Simulation summary

Sc$_{2}$Ir$_{3}$Ga (P-3m1, No. 164)
functional: GGA-PBEsol
volume: 15.3 Å³/atom

NbW (Amm2, No. 38)
functional: r²SCAN
volume: 16.8 Å³/atom

MoRh4 (I4/mmm)
functional: r²SCAN
volume: 14.1 Å³/atom

NaLiV$_{2}$Se$_{4}$ (C2/m, No. 12)
functional: MACE-MPA-0 (machine-learned potential)
volume: 19.4 Å³/atom

Ba$_{2}$CuZn (Amm2, No. 38)
functional: GGA-PBEsol
volume: 32.0 Å³/atom

Ir3Rh (P63/mmc)
functional: r²SCAN
volume: 14.2 Å³/atom

Sc3PdGe3 (C2/m)
functional: r²SCAN
volume: 18.4 Å³/atom

CsKNa$_{2}$Te$_{2}$ (P2$_{1}$/m, No. 11)
functional: MACE-MPA-0 (machine-learned potential)
volume: 38.2 Å³/atom